DFT results

r2SCAN+D3(BJ) predicts that InAlCl6 (space group C2) has an onset of the high-absorption region (α ≥ 10/μm) of 4.776 eV, a R at 589 nm of 9.383 %, a RI at 589 nm of 1.883, an extinction coefficient κ (λ = 589 nm) of 0.000, a RI at 193 nm of 2.095 and an extinction coefficient κ (λ = 193 nm) of 0.302.
mBJ gives the Cs-Sr-Bi compound CsSrBi (space group P4/nmm) (at 2 GPa) an onset of the high-absorption region (α ≥ 10/μm) of 2.428 eV, a R at 589 nm of 26.81 %, a RI at 589 nm of 3.147, an extinction coefficient κ (λ = 589 nm) of 0.034, a RI at 193 nm of 0.902 and an extinction coefficient κ (λ = 193 nm) of 1.171.
TASK gives Bi2VAsO8 (space group I-4) an onset of the high-absorption region (α ≥ 10/μm) of 3.201 eV, a R at 589 nm of 16.57 %, a RI at 589 nm of 2.373, an extinction coefficient κ (λ = 589 nm) of 0.000, a RI at 193 nm of 2.409 and an extinction coefficient κ (λ = 193 nm) of 1.020.
PBEsol gives Ag2HgSiS4 (space group Pmn21) (-3% biaxial strain in the (001) plane) an onset of the high-absorption region (α ≥ 10/μm) of 2.149 eV, a R at 589 nm of 28.56 %, a RI at 589 nm of 3.230, an extinction coefficient κ (λ = 589 nm) of 0.439, a RI at 193 nm of 2.015 and an extinction coefficient κ (λ = 193 nm) of 1.714.
HSE06 predicts that zinc-blende boron nitride (+1.2% shear strain between [110] and [001]) has an onset of the high-absorption region (α ≥ 10/μm) of 10.57 eV, a R at 589 nm of 11.53 %, a RI at 589 nm of 2.028, an extinction coefficient κ (λ = 589 nm) of 0.000, a RI at 193 nm of 2.192 and an extinction coefficient κ (λ = 193 nm) of 0.000. As measured, unstrained BN (cubic, F-43m) has a refractive index of 2.12.
r²SCAN predicts that the magnesium aluminum tin oxide MgAl2SnO6 (space group P-3m1) (at 6 GPa) has an onset of the high-absorption region (α ≥ 10/μm) of 5.702 eV, a R at 589 nm of 9.280 %, a RI at 589 nm of 1.873, an extinction coefficient κ (λ = 589 nm) of 0.068, a RI at 193 nm of 2.009 and an extinction coefficient κ (λ = 193 nm) of 0.266.
HSE06 gives Ti2SiGeO8 (space group I-4m2) an onset of the high-absorption region (α ≥ 10/μm) of 4.798 eV, a R at 589 nm of 13.37 %, a RI at 589 nm of 2.153, an extinction coefficient κ (λ = 589 nm) of 0.000, a RI at 193 nm of 2.561 and an extinction coefficient κ (λ = 193 nm) of 1.306.
AM05 predicts that the lanthanum indium bismuth selenide LaIn2BiSe4 (space group P2/m) has an onset of the high-absorption region (α ≥ 10/μm) of 1.376 eV, a R at 589 nm of 48.12 %, a RI at 589 nm of 4.518, an extinction coefficient κ (λ = 589 nm) of 2.094, a RI at 193 nm of 0.798 and an extinction coefficient κ (λ = 193 nm) of 1.762.
HSE06 predicts that the magnesium mercury oxide Mg4HgO5 (space group I4/m) has an onset of the high-absorption region (α ≥ 10/μm) of 3.813 eV, a R at 589 nm of 12.15 %, a RI at 589 nm of 2.070, an extinction coefficient κ (λ = 589 nm) of 0.000, a RI at 193 nm of 1.715 and an extinction coefficient κ (λ = 193 nm) of 0.514.
mBJ gives skippenite (Bi2Se2Te) an onset of the high-absorption region (α ≥ 10/μm) of 1.621 eV, a R at 589 nm of 55.40 %, a RI at 589 nm of 5.926, an extinction coefficient κ (λ = 589 nm) of 2.275, a RI at 193 nm of 0.988 and an extinction coefficient κ (λ = 193 nm) of 1.552.
HSE06 gives reidite (zirconium(IV) silicate) (at 8 GPa) an onset of the high-absorption region (α ≥ 10/μm) of 6.385 eV, a R at 589 nm of 10.27 %, a RI at 589 nm of 1.944, an extinction coefficient κ (λ = 589 nm) of 0.000, a RI at 193 nm of 2.433 and an extinction coefficient κ (λ = 193 nm) of 0.174. Experiment gives ZrSiO4 (zircon) at ambient pressure a refractive index of 1.923 (at 589 nm, 293 K, birefringent crystal).
rVV10 gives carbon bisulfide (CS2) (space group Cmce) (-0.8% biaxial strain in the (001) plane) an onset of the high-absorption region (α ≥ 10/μm) of 2.887 eV, a R at 589 nm of 21.67 %, a RI at 589 nm of 2.742, an extinction coefficient κ (λ = 589 nm) of 0.000, a RI at 193 nm of 1.758 and an extinction coefficient κ (λ = 193 nm) of 0.298.
HSE06 predicts that lanthanum(III) fluoride (LaF3) (space group P63/mmc) has an onset of the high-absorption region (α ≥ 10/μm) of 9.992 eV, a R at 589 nm of 5.536 %, a RI at 589 nm of 1.615, an extinction coefficient κ (λ = 589 nm) of 0.000, a RI at 193 nm of 1.713 and an extinction coefficient κ (λ = 193 nm) of 0.000. In experiments on LaF3 (tysonite, P-3c1), the refractive index is 1.6 (single crystal).
PBEsol gives orthorhombic CZSiS an onset of the high-absorption region (α ≥ 10/μm) of 2.830 eV, a R at 589 nm of 27.37 %, a RI at 589 nm of 3.190, an extinction coefficient κ (λ = 589 nm) of 0.109, a RI at 193 nm of 2.467 and an extinction coefficient κ (λ = 193 nm) of 1.853.
sX-LDA gives bismuth trisulfide (Bi2S3) (space group P-421c) an onset of the high-absorption region (α ≥ 10/μm) of 2.189 eV, a R at 589 nm of 37.50 %, a RI at 589 nm of 4.140, an extinction coefficient κ (λ = 589 nm) of 0.276, a RI at 193 nm of 1.069 and an extinction coefficient κ (λ = 193 nm) of 1.894.
mBJ predicts that the magnesium zinc carbide MgZnC (space group P42/mmc) has an onset of the high-absorption region (α ≥ 10/μm) of 2.306 eV, a R at 589 nm of 29.24 %, a RI at 589 nm of 3.312, an extinction coefficient κ (λ = 589 nm) of 0.360, a RI at 193 nm of 2.012 and an extinction coefficient κ (λ = 193 nm) of 2.027.
r²SCAN gives CaSbO3 (space group R-3) (+4.5% shear strain between [11-20] and [0001]) an onset of the high-absorption region (α ≥ 10/μm) of 2.473 eV, a R at 589 nm of 20.63 %, a RI at 589 nm of 2.664, an extinction coefficient κ (λ = 589 nm) of 0.006, a RI at 193 nm of 2.019 and an extinction coefficient κ (λ = 193 nm) of 1.041.
PBEsol gives Cd2Pb3S3Se2 (space group R-3m) an onset of the high-absorption region (α ≥ 10/μm) of 1.617 eV, a R at 589 nm of 48.71 %, a RI at 589 nm of 5.005, an extinction coefficient κ (λ = 589 nm) of 1.724, a RI at 193 nm of 1.148 and an extinction coefficient κ (λ = 193 nm) of 1.618.
HSE06 predicts that the potassium calcium lead chloride K2CaPbCl6 (space group Fm-3m) has an onset of the high-absorption region (α ≥ 10/μm) of 5.503 eV, a R at 589 nm of 6.483 %, a RI at 589 nm of 1.683, an extinction coefficient κ (λ = 589 nm) of 0.000, a RI at 193 nm of 1.890 and an extinction coefficient κ (λ = 193 nm) of 0.490.
TASK gives Na2LiPSe4 (space group I-4) an onset of the high-absorption region (α ≥ 10/μm) of 4.267 eV, a R at 589 nm of 12.70 %, a RI at 589 nm of 2.107, an extinction coefficient κ (λ = 589 nm) of 0.000, a RI at 193 nm of 1.627 and an extinction coefficient κ (λ = 193 nm) of 1.154.
HSE06+D3(BJ) predicts that SrCaAs4O8 (space group Cm) has an onset of the high-absorption region (α ≥ 10/μm) of 4.977 eV, a R at 589 nm of 10.37 %, a RI at 589 nm of 1.950, an extinction coefficient κ (λ = 589 nm) of 0.000, a RI at 193 nm of 2.190 and an extinction coefficient κ (λ = 193 nm) of 0.415.
HSE06 gives Cu2CdSiSe4 (space group I-42m) (on the lattice of Cu2CdGeSe4) an onset of the high-absorption region (α ≥ 10/μm) of 2.621 eV, a R at 589 nm of 24.85 %, a RI at 589 nm of 2.966, an extinction coefficient κ (λ = 589 nm) of 0.241, a RI at 193 nm of 2.282 and an extinction coefficient κ (λ = 193 nm) of 1.733.
M08-HX gives copper antimony disulphide (CuSbS2) (space group Pnma) (at 3 GPa) an onset of the high-absorption region (α ≥ 10/μm) of 4.658 eV, a R at 589 nm of 23.07 %, a RI at 589 nm of 2.848, an extinction coefficient κ (λ = 589 nm) of 0.000, a RI at 193 nm of 3.016 and an extinction coefficient κ (λ = 193 nm) of 2.125.
B3PW91 gives HfZrS6 (space group Pm) an onset of the high-absorption region (α ≥ 10/μm) of 3.105 eV, a R at 589 nm of 22.38 %, a RI at 589 nm of 2.796, an extinction coefficient κ (λ = 589 nm) of 0.000, a RI at 193 nm of 2.818 and an extinction coefficient κ (λ = 193 nm) of 2.298.
EV93 gives Ta2VO6 (space group P42/mnm) (remark: not the ground state) an onset of the high-absorption region (α ≥ 10/μm) of 0.944 eV, a R at 589 nm of 14.00 %, a RI at 589 nm of 1.886, an extinction coefficient κ (λ = 589 nm) of 0.666, a RI at 193 nm of 2.067 and an extinction coefficient κ (λ = 193 nm) of 1.368.
LDA predicts that Zn8SeTe7 (space group Pmm2) (+3.6% shear strain between [100] and [001]) has an onset of the high-absorption region (α ≥ 10/μm) of 2.224 eV, a R at 589 nm of 32.89 %, a RI at 589 nm of 3.651, an extinction coefficient κ (λ = 589 nm) of 0.360 and a RI at 193 nm of 1.374.
r²SCAN predicts that AsVO4 (space group I41/a) has an onset of the high-absorption region (α ≥ 10/μm) of 1.664 eV, a R at 589 nm of 28.59 %, a RI at 589 nm of 3.089, an extinction coefficient κ (λ = 589 nm) of 0.763, a RI at 193 nm of 2.329 and an extinction coefficient κ (λ = 193 nm) of 2.280.
PBE0 gives Cu2ZnSiTe4 (space group Ama2) an onset of the high-absorption region (α ≥ 10/μm) of 2.455 eV, a R at 589 nm of 30.38 %, a RI at 589 nm of 3.453, an extinction coefficient κ (λ = 589 nm) of 0.093, a RI at 193 nm of 2.392 and an extinction coefficient κ (λ = 193 nm) of 2.198.
HSE06 gives Y2Ga4AlInN8 (space group Amm2) an onset of the high-absorption region (α ≥ 10/μm) of 3.724 eV, a R at 589 nm of 18.03 %, a RI at 589 nm of 2.476, an extinction coefficient κ (λ = 589 nm) of 0.000, a RI at 193 nm of 2.695 and an extinction coefficient κ (λ = 193 nm) of 1.567.
HSEsol gives MgCd3SeTe3 (space group P3m1) (-1.2% biaxial strain in the (0001) plane) an onset of the high-absorption region (α ≥ 10/μm) of 2.955 eV, a R at 589 nm of 21.66 %, a RI at 589 nm of 2.735, an extinction coefficient κ (λ = 589 nm) of 0.117, a RI at 193 nm of 1.801 and an extinction coefficient κ (λ = 193 nm) of 2.167.
LDA gives CaAg2S2 (space group P-3m1) (at 5 GPa) an onset of the high-absorption region (α ≥ 10/μm) of 2.640 eV, a R at 589 nm of 25.98 %, a RI at 589 nm of 3.035, an extinction coefficient κ (λ = 589 nm) of 0.344, a RI at 193 nm of 2.038 and an extinction coefficient κ (λ = 193 nm) of 1.742.
r2SCAN0 predicts that KAlSiO4 (space group I-4) (-1% biaxial strain in the (001) plane) has an onset of the high-absorption region (α ≥ 10/μm) of 9.255 eV, a R at 589 nm of 3.490 %, a RI at 589 nm of 1.460, an extinction coefficient κ (λ = 589 nm) of 0.000, a RI at 193 nm of 1.542 and an extinction coefficient κ (λ = 193 nm) of 0.000. As measured, unstrained KAlSiO4 (kalsilite, P63) has a refractive index of 1.54 (at 589 nm, single listed value).